the aqueous cleavage of the Si-N bond of Si(NHSiH3)2(OH)-NHSiH3 (a cluster model of silicon nitride) by acid hydrolysis with H3O⁺, 3 further explicit waters, etchant at 1 mol/L, associative path | DLPNO-CCSD(T)/CBS//B3LYP-D4 plus ωB97M-V/SMD solvation (remark: this method missed its lab check) | G(reactant complex) − G(separated reactants) at 25 °C 20.5 kJ/mol | free energy of the Si–O bond-forming transition state TS1 relative to the isolated reactants at 25 °C 49.5 kJ/mol | ΔG of the adduct intermediate with respect to the separate reactants at 25 °C 40.3 kJ/mol | Gibbs free energy change ΔG on going from the separated reactants to the second TS (Si–N scission) at 25 °C 46.6 kJ/mol | ΔGPC relative to isolated reactants (T = 25 °C) -28.3 kJ/mol
aqueous cleavage of the Si-O bond of Si(OH)2-O in the ring Si(OH)2O(SiH2O)2 (a cluster model of strained SiO2) by water (helped by H3PO4), 3 additional explicit H₂O, etchant at 1 mol L⁻¹, associative reaction path | ωB97M-V/SMD//B3LYP-D4 (remark: this method missed its lab check) | G(reactant complex) − G(separated reactants) at 25 °C 28.0 kJ/mol | free energy of the Si–O bond-forming transition state TS1 relative to the isolated reactants at 25 °C 67.3 kJ/mol | ΔG of the first intermediate (adduct) vs. separated reactants at 25 °C 64.9 kJ/mol | ΔG(separated reactants → adduct Int2) at 25 °C 71.4 kJ/mol | Gibbs free energy change from the isolated reactants to the third transition state (coupled Si-O cleavage and H transfer) at 25 °C 83.0 kJ/mol | ΔGPC relative to isolated reactants (T = 25 °C) 14.6 kJ/mol
Si–F hydrolysis of SiH3-F (aqueous, HF-assisted), 3 additional explicit H₂O, etchant at 1 mol L⁻¹, associative reaction path | LC-ωPBE-D3(BJ)/SMD//B3LYP-D4 (remark: this method missed its lab check) | G(reactant complex) − G(separated reactants) at 25 °C 27.0 kJ/mol | ΔG of the adduct intermediate with respect to the separate reactants at 25 °C 23.5 kJ/mol | ΔG(TS2, Si–F cleavage + 5 H transfers) vs. separated reactants at 25 °C 59.8 kJ/mol | ΔGPC relative to isolated reactants (T = 25 °C) 45.6 kJ/mol
the aqueous cleavage of the Si-O bond of Si(OH)2F-OSiH3 (a cluster model of SiO2) by acid hydrolysis with H3O⁺, 2 further explicit waters, etchant at 1 mol/L, associative path | ωB97M-V/C-PCM//B3LYP-D4 (remark: this method missed its lab check; probably too high, as the hydronium must stay beside the bond) | G(reactant complex) − G(separated reactants) at 25 °C 25.7 kJ/mol | ΔG‡(TS1) vs. separated reactants (Si–O formation + H transfer, 25 °C) 79.6 kJ/mol | ΔG of the first intermediate (adduct) vs. separated reactants at 25 °C 80.6 kJ/mol | ΔG(separated reactants → adduct Int2) at 25 °C 82.9 kJ/mol | Gibbs energy ΔG of the Si–O bond-breaking transition state TS3 at 25 °C referenced to infinitely separated reactants 82.3 kJ/mol | ΔGPC relative to isolated reactants (T = 25 °C) 54.0 kJ/mol
Ge(GeH3)(OH)2-H + HO2⁻ reaction (aqueous Ge–H oxidation, Ge cluster model), stepwise oxidative pathway, 1 M etchant, 3 added explicit waters | ωB97M-V/SMD//B3LYP-D4 (remark: this method missed its lab check) | G(reactant complex) − G(separated reactants) at 25 °C 9.5 kJ/mol | ΔG‡(TS1) vs. separated reactants (Ge–O formation + H transfer, 25 °C) 27.3 kJ/mol | ΔG of the adduct intermediate with respect to the separate reactants at 25 °C 17.4 kJ/mol | ΔGPC relative to isolated reactants (T = 25 °C) -369.5 kJ/mol
aqueous-phase hydrolysis of the Si-Ge linkage by water in the SiH(GeH3)F-GeH3 cluster representing SiGe, 3 additional explicit water molecules, pure water, associative mechanism | LC-ωPBE-D3(BJ)/SMD//B3LYP-D4 (remark: this method missed its lab check) | G(reactant complex) − G(separated reactants) at 25 °C 22.1 kJ/mol | ΔG of the first intermediate (adduct) vs. separated reactants at 25 °C 66.3 kJ/mol | Gibbs free energy change ΔG on going from the separated reactants to the second TS (Si–Ge scission) at 25 °C 88.6 kJ/mol | ΔG of the second intermediate vs. separated reactants (bond broken, new group bound to the center, 25 °C) 84.2 kJ/mol | ΔGPC relative to isolated reactants (T = 25 °C) -68.1 kJ/mol
H2F3⁻-mediated Si–N bond breaking in the Si(NHSiH3)2(OH)-NHSiH3 cluster model of silicon nitride in water, 3 additional explicit H₂O, etchant at 1 mol L⁻¹, associative reaction path | ωB97M-V/SMD//B3LYP-D4 (remark: this method missed its lab check) | G(reactant complex) − G(separated reactants) at 25 °C 18.7 kJ/mol | free energy of the Si–F bond-forming transition state TS1 relative to the isolated reactants at 25 °C 37.6 kJ/mol | ΔG of the adduct intermediate with respect to the separate reactants at 25 °C 6.4 kJ/mol | ΔGPC relative to isolated reactants (T = 25 °C) -48.1 kJ/mol
Si–Si bond rupture in aqueous medium with H2F3⁻ as the etching species (silicon represented by the cluster Si(SiH3)F2–SiH3), 3 additional explicit H₂O, etchant at 1 mol L⁻¹, associative reaction path | PBE0-D3(BJ)/SMD//B3LYP-D4 (remark: this method missed its lab check) | G(reactant complex) − G(separated reactants) at 25 °C 22.5 kJ/mol | ΔG of the first intermediate (adduct) vs. separated reactants at 25 °C 1.3 kJ/mol | ΔG of the second intermediate vs. separated reactants (bond broken, new group bound to the center, 25 °C) 69.6 kJ/mol | ΔG‡(TS3) relative to separated reactants (Si–F formation + 3 H transfers, 25 °C) 69.6 kJ/mol | ΔGPC relative to isolated reactants (T = 25 °C) -101.9 kJ/mol
Si–H bond oxidation in Si(OH)3-H by aqueous peracetic acid (PAA), stepwise oxidative pathway, 1 M etchant, 3 added explicit waters | LC-ωPBE-D3(BJ)/SMD//B3LYP-D4 (remark: this method missed its lab check) | G(reactant complex) − G(separated reactants) at 25 °C 13.7 kJ/mol | ΔG of the first intermediate (adduct) vs. separated reactants at 25 °C 66.8 kJ/mol | free energy at 25 °C of the second activated complex (2 hydrogen transfers) relative to the sum of the individual reactant free energies 70.6 kJ/mol | ΔG(separated reactants → adduct Int2) at 25 °C 46.8 kJ/mol | Gibbs energy of the third transition state relative to the separated reactants (H-O forms, Si-H breaks, O-O breaks and 2 H transfers, 25 °C) 121.2 kJ/mol | ΔGPC relative to isolated reactants (T = 25 °C) -441.0 kJ/mol
Si–Si bond rupture in aqueous medium with HF2⁻ as the etching species (silicon represented by the cluster Si(OH)3–SiH2OH), 3 additional explicit H₂O, etchant at 1 mol L⁻¹, associative reaction path | r²SCAN-D4/SMD//B3LYP-D4 (remark: this method missed its lab check) | G(reactant complex) − G(separated reactants) at 25 °C -10.7 kJ/mol | ΔG‡(TS1) vs. separated reactants (Si–F formation + H transfer, 25 °C) 23.8 kJ/mol | ΔG of the first intermediate (adduct) vs. separated reactants at 25 °C 19.5 kJ/mol | Gibbs free energy ΔG at 25 °C of the second transition state, in which the Si–Si bond breaks, referenced to infinitely separated reactants 58.0 kJ/mol | ΔG of the second intermediate vs. separated reactants (bond broken, new group bound to the center, 25 °C) 25.5 kJ/mol | ΔG(TS3, 2 H transfers) vs. separated reactants at 25 °C 20.9 kJ/mol
aqueous Si(OSiH3)2(OCH3)-OSiH3 + HF + H3O⁺ reaction (Si–O cleavage, SiO2 cluster model), microsolvated by 3 additional H2O, c(preassociated etchant) = 1 mol/L, associative path | LC-ωPBE-D3(BJ)/SMD//B3LYP-D4 (remark: this method missed its lab check) | G(reactant complex) − G(separated reactants) at 25 °C 21.3 kJ/mol | free energy of activation from the separated reactants to the first transition state at 25 °C (Si–F bond formation with 3 hydrogen transfers) 67.0 kJ/mol | ΔG of the first intermediate (adduct) vs. separated reactants at 25 °C 28.4 kJ/mol | free energy at 25 °C of the second activated complex (2 hydrogen transfers) relative to the sum of the individual reactant free energies 50.7 kJ/mol | ΔG(separated reactants → adduct Int2) at 25 °C 44.3 kJ/mol | Gibbs energy ΔG of the Si–O bond-breaking transition state TS3 at 25 °C referenced to infinitely separated reactants 46.1 kJ/mol
the aqueous cleavage of the Ge-Si bond of Ge(SiH3)(OH)2-SiH3 (a cluster model of SiGe) by water (helped by NH3), 3 further explicit waters, etchant at 1 mol/L, associative path | ωB97M-V/C-PCM//B3LYP-D4 (remark: this method missed its lab check) | G(reactant complex) − G(separated reactants) at 25 °C 16.3 kJ/mol | ΔG of the first intermediate (adduct) vs. separated reactants at 25 °C 49.7 kJ/mol | ΔG of the second intermediate vs. separated reactants (bond broken, new group bound to the center, 25 °C) 105.3 kJ/mol | free energy of the third activated complex (H transfer) relative to the sum of the individual reactant free energies at 25 °C 110.4 kJ/mol | ΔGPC relative to isolated reactants (T = 25 °C) -12.9 kJ/mol
aqueous-phase hydrolysis of the In-P linkage by water in the In(OH)2(H2O)-PH2 cluster representing InP, no further explicit waters, etchant at 1 mol/L, hydrolysis | ωB97M-V/C-PCM//B3LYP-D4 (remark: this method missed its lab check; includes the metal's uptake of water; the metal may hold too few waters) | G(reactant complex) − G(separated reactants) at 25 °C -1.4 kJ/mol | relative free energy of the TS (In-O formation, In-P cleavage and H transfer, separated reactants = 0, 25 °C) 134.6 kJ/mol | ΔGPC relative to isolated reactants (T = 25 °C) 50.1 kJ/mol
aqueous Si-N bond scission in Si(NH2)2(OH)-NHSiH3 (a cluster representing silicon nitride) by HF in the presence of H3O⁺, microsolvated by 3 additional H2O, c(preassociated etchant) = 1 mol/L, associative path | PBE0-D3(BJ)/SMD//B3LYP-D4 (remark: this method missed its lab check) | G(reactant complex) − G(separated reactants) at 25 °C -31.6 kJ/mol | ΔG‡(TS1) vs. separated reactants (Si–F formation + H transfer, 25 °C) -11.1 kJ/mol | ΔG of the first intermediate (adduct) vs. separated reactants at 25 °C -52.3 kJ/mol | ΔG(separated reactants → adduct Int2) at 25 °C -106.3 kJ/mol | ΔG‡ for Si-O bond formation via TS3 measured from the separated reactants at 25 °C -72.2 kJ/mol | G(INT3, adduct) − G(separated reactants) at 25 °C -88.8 kJ/mol
water-induced Si–H bond rupture in Si(GeH3)3–H, a cluster model for SiGe, in aqueous solution, 3 additional explicit water molecules, pure water, associative mechanism | LC-ωPBE-D3(BJ)/SMD//B3LYP-D4 (remark: this method missed its lab check) | G(reactant complex) − G(separated reactants) at 25 °C 19.9 kJ/mol | ΔG of the adduct intermediate with respect to the separate reactants at 25 °C 125.3 kJ/mol | G(TS2) − G(separated reactants) for Si–H cleavage with 2 H transfers at 25 °C 145.9 kJ/mol | ΔGPC relative to isolated reactants (T = 25 °C) -22.8 kJ/mol
the aqueous cleavage of the Ge-Si bond of GeH2(SiH3)-SiH3 (a cluster model of SiGe) by H3PO4, 3 further explicit waters, etchant at 1 mol/L, direct path with no adduct | LC-ωPBE-D3(BJ)/SMD//B3LYP-D4 (remark: this method missed its lab check) | G(reactant complex) − G(separated reactants) at 25 °C 29.8 kJ/mol | free energy of activation for Ge–O bond formation with Ge–Si bond cleavage and 3 hydrogen transfers at 25 °C, measured from the isolated reactants 191.2 kJ/mol | ΔGPC relative to isolated reactants (T = 25 °C) 20.1 kJ/mol